Computed values

Task: estimate the DFT-r2SCAN result for Pb2TiVS6 (Pmm2).
Answer: maximum local spin moment 0.916 μB

Q: What does DFT-PBEsol give for SnSi4C2Ge3 (Cm) (-2% [001] uniaxial strain)?
A: The mean atomic volume is 17.0 Å³/atom.